DFT results

## a-GaGeSe (atomic ratio Ga:Ge:Se = 28:27:45)
r2SCAN with HSE06's shift results
remark: a learned potential made the glass
refractive index at 1550 nm: 3.357

## a-AgSbSe (atomic ratio Ag:Sb:Se = 7:43:50)
r2SCAN with HSE06's shift results
remark: a learned potential made the glass
refractive index at 1550 nm: 3.793

## a-GeTeS (atomic ratio Ge:Te:S = 20:34:46)
r2SCAN with HSE06's shift results
remark: a learned potential made the glass
refractive index at 1550 nm: 2.893

## a-GeTeSeS (atomic ratio Ge:Te:Se:S = 20:30:25:25)
r2SCAN with HSE06's shift results
remark: a learned potential made the glass
refractive index at 1550 nm: 2.866

## a-SbSeS (atomic ratio Sb:Se:S = 50:45:5)
r2SCAN with HSE06's shift results
remark: a learned potential made the glass
refractive index at 1550 nm: 3.839

## a-GeAsTeSe (atomic ratio Ge:As:Te:Se = 5:45:30:20)
r2SCAN with HSE06's shift results
remark: a learned potential made the glass
refractive index at 1550 nm: 3.572

## a-GeTeSe (atomic ratio Ge:Te:Se = 36:29:35)
r2SCAN with HSE06's shift results
remark: a learned potential made the glass
refractive index at 1550 nm: 3.388

## amorphous Si26Sb5Te51Se18
r2SCAN with HSE06's shift results
remark: a learned potential made the glass
refractive index at 1550 nm: 2.830